r²SCAN+rVV10 gives a neutral Sn-on-Rh antisite (site 1 of 3) in Sr2Rh4AgSn3 [P-4m2] (30-atom cell, from the pure elements) a formation energy of 1.65 eV.

r²SCAN+SOC predicts that the neutral Li interstitial (Liᵢ) in ordered Sn₀.₅Ge₀.₅ [Cm] (Sn-rich limit, 36-atom supercell) (remark: doubtful: it includes the strain energy of another functional's geometry) has a formation energy of -0.27 eV.

GGA-PBEsol predicts that a neutral La vacancy (next to 14 Ga and 2 Mg) in Mg2La3Ga9 [C2/m] (28-atom cell, from the pure elements) has a formation energy of 2.92 eV.

GGA-PBEsol gives a neutral Ta vacancy (site 3 of 7) in Ta7WC4 [Pm] (24-atom cell, from the pure elements) a formation energy of 5.50 eV.

r²SCAN+SOC gives a neutral Ag-site vacancy (V_Ag) in ScZrIrAg [F-43m] (supercell size: 32 atoms, reference: pure elements) (remark: doubtful: it includes the strain energy of another functional's geometry) a formation energy of 0.08 eV.

revTPSS predicts that neutral antisite As on the Al sublattice (As_Al) (site 4 of 6) in Al₆As₅Sb [P3m1] (supercell size: 48 atoms, reference: pure elements) (remark: doubtful: it includes the strain energy of another functional's geometry) has a formation energy of 2.23 eV.

GGA-PBEsol predicts that a neutral Cd-site vacancy (V_Cd) (site 4 of 5) in Cd₅ZnS₃Se₃ [Cm] (supercell size: 24 atoms, reference: pure elements) (remark: doubtful) has a formation energy of 3.69 eV.

HSE predicts that neutral antisite Bi on the Te sublattice (Bi_Te) (site 3 of 4) in MnBi₂Te₄ [P-1] (supercell size: 28 atoms, reference: pure elements) (remark: not the ground state; doubtful: it includes the strain energy of another functional's geometry) has a formation energy of 1.31 eV.

r²SCAN+D4 gives a neutral H-site vacancy (V_H) in BeH₂ (beryllium hydride) [I-42d] (Be-rich limit, 48-atom supercell) (remark: doubtful: it includes the strain energy of another functional's geometry) a formation energy of 1.56 eV.

PBEsol+D3(BJ) predicts that a neutral Si-site vacancy (V_Si) in Cs₂SiS₃ [C2/m] (supercell size: 36 atoms, reference: pure elements) (remark: doubtful: it includes the strain energy of another functional's geometry) has a formation energy of 4.41 eV.

r²SCAN gives a neutral O-site vacancy (V_O) (site 1 of 3) in Mg₂ZnO₃ [Ama2] (supercell size: 24 atoms, reference: pure elements) a formation energy of 4.98 eV.

TM predicts that a neutral Al-site vacancy (V_Al) (site 3 of 3) in Zr₂NiAl₈ [P4/mmm] (supercell size: 44 atoms, reference: pure elements) (remark: doubtful: it includes the strain energy of another functional's geometry) has a formation energy of 1.68 eV.